Computed values

* Pb2STe (C2/m, no. 12): PBEsol bulk modulus B 50 GPa